[DFT (LDA)] antiparallel bilayer of boron phosphide in Ab Cb stacking, sites labeled bottom to top, uppercase for anions and lowercase for cations (remark: not checked against measurements): energy relative to Ab Ba stacking = -49.96 meV per unit cell, interlayer spacing between the facing atomic planes = 3.519 Å, interlayer shear mode of rigid layers = 33.3 cm-1, interlayer breathing mode of rigid layers = 70.9 cm-1